First-principles data

rev-vdW-DF2 predicts that Zr(cyclo[C(CH3)CHCCHCH]) adsorbed on Al-terminated D023-ZrAl3(110) has a shortest bond from adsorbate Zr to surface Al of 2.75 Å, a shortest bond from adsorbate Zr to surface Zr of 3.79 Å, a shortest bond from adsorbate C to surface Al of 2.00 Å, a longest Zr-C bond length within the adsorbate of 2.54 Å and a longest C-C bond length within the adsorbate of 1.50 Å.